{"compound": "Ba2HgSb2", "space_group": "Cmc2_1", "system": "(100) surface plane, 9.7 Å thick", "method": "HSE06", "specific surface energy [J/m2]": 0.5}
{"compound": "RbTlI2", "space_group": "R3m", "system": "Hg-on-Tl substitution, 1 in every 7 substituted", "method": "optB86b-vdW", "total spin magnetic moment of the cell [μ_B]": 0.999, "highest spin moment of any atom [μ_B]": 0.307}
{"compound": "chalcopyrite CuAlSe2", "space_group": "I-42d", "system": "C substituting for Se, 3.12% C", "method": "DD-RSH-CAM", "remark": "doubtful", "total spin magnetic moment of the cell [μ_B]": 0.000}
{"compound": "CuZnOS", "space_group": "P3m1", "system": "(11-20) surface, 10.0 Å film", "method": "PBEsol", "⟨d_NN⟩ [Å]": 1.993, "z_max − z_min of the slab's atomic positions [Å]": 9.154, "minimum interatomic distance [Å]": 1.847}